DFT results

Calculations on a (110)-oriented surface of Sr3CoRuO6 [C2/c] (terminated by O over Sr and Co, from the bulk band edges) with r²SCAN+U yield an electron affinity of 2.7 eV.